Calculated properties

formula	symmetry	case	theory	result
BeGeAs2	I-42d	(102) surface	r2SCAN+rVV10	γ_surf 1.12 J/m2
L21 Co2TiSn	-	(110)-oriented surface	the study of adsorption in BEEF-vdW (on RPBE's structures)	BEEF-vdW ensemble spread of the H* binding energy 0.06 eV; BEEF-vdW ensemble spread of the N* binding energy 0.26 eV; BEEF-vdW ensemble standard deviation of E_ads(H) − E_ads(N) 0.25 eV
alacranite (As8S9)	#13	interstitial Cl (Cl_i)	the study of a defect in DD-RSH-CAM (with r2SCAN+rVV10's lattice and size correction)	DD-RSH-CAM donor transition level below the conduction band minimum 1.80 eV; defect acceptor level above the VBM (DD-RSH-CAM) 1.38 eV; distance of the deepest charge transition level from the closer band edge, calculated with DD-RSH-CAM 1.38 eV
Ba8Ti3Nb4O24	P-3m1	-	HSE06	volume 13.6 Å³ per atom
ZnBeGe2N4	#82	-	DD-RSH-CAM with spin-orbit coupling	calculated DD-RSH-CAM minimum direct gap minus fundamental gap 0.00 eV
CaFe2O4-type strontium indate	-	-	r2SCAN+rVV10	shear modulus of elasticity 73 GPa; modulus of elasticity 190 GPa
SrAg2Bi2	#129	(110)-oriented surface	r2SCAN+rVV10	γ_surf 0.66 J/m2
Mg4Ti5MoO16	#1	-	r²SCAN	largest atomic magnetic moment 0.88 μ_B; volume magnetization μ0M 0.00 T; energy gain of the FM state over the most stable alternative spin configuration -27 meV per magnetic atom